Formula & System & Functional & Remark & Initial-state Ga 1s binding-energy shift (relative to its element's mean in the defect-free film) [eV] & Initial-state Ga 1s binding-energy shift (relative to the same atom without the defect) [eV] \\
\hline
amorphous InGaZnO4 of low density (5.24 g/cm³) & Ga atom (bonded to 4 O; 1.80 Å from the defect) at an O vacancy (charge 0; the missing O was bonded to 2 Ga and 1 Zn; nearest metals Ga at 1.7 Å, Ga at 1.8 Å, Zn at 1.9 Å, Zn at 2.9 Å and Zn at 3.6 Å) & DFT (r2SCAN) & not checked against measurements; a learned potential made the glass; with the core hole its sign may differ & 0.45 & 0.43 \\